DFT results

Formula  Case  Functional  Remark  Result
amorphous SiO$_2$ with 4.1 OH/nm²  band of the Si-O stretch of OH bonded to Si (mixed with the bend of OH bonded to Si; motion of the slab's own bonds; the higher in wavenumber of 2 such; one mode per cell) at the reacting site after the step O-H* + Si(nPr)Cl3 → O-Si(nPr)Cl2* + HCl, 1.5 nm² cell  PBEsol  one small patch, and a learned potential made the glass; the product may have lower forms  mean length of the stretching bonds 1.637 Å
Si(100)-(2×1), with one OH and one H on each dimer, and every OH on the same side of the row  band of the Si-O stretch of O bonded to Mo and Si (mixed with the Mo-O stretch of O bonded to Mo and Si; one mode per cell) at the reacting site before the step O-H* + O-MoO2Cl* → (O)2MoO2* + HCl (earlier: MoO2Cl2 binds at O-H and loses Cl as HCl), 1.2 nm² cell  r²SCAN+rVV10  -  mean length of the stretching bonds 1.696 Å; Cartesian force constant between the bond's two atoms (along the bond) 15.5 eV/Å²; share of the named motion in the band 50 %
(0001) face of beta-Si$_3$N$_4$ carrying 6.0 NH$_2$ sites and 6.0 NH sites per nm²  band of the Si-N stretch of NH2 bonded to Si (mixed with the motion of the slab's own bonds; 3 modes per cell) at the reacting site after the step N-H* + Hf(MeCp)2Me(OMe) → N-Hf(MeCp)2(OMe)* + CH4, 1.5 nm² cell  r²SCAN+rVV10  the product may have lower forms  mean length of the stretching bonds 1.723 Å; Cartesian force constant between the bond's two atoms (along the bond) 20.6 eV/Å²; share of the named motion in the band 66 %
bare Ru(0001)  band of the symmetric Ru-Ti stretch of Ti bonded to two Cl and four Ru (mixed with the symmetric Ti-Cl stretch of Cl bonded to Ru and Ti; one mode per cell) at the reacting site before the step TiCl2* → TiCl* + Cl* (earlier: TiCl4 dissociates at its bond to Cl, then the fragment gives Cl to the face), 1.0 nm² cell  rev-vdW-DF2  -  mean length of the stretching bonds 2.441 Å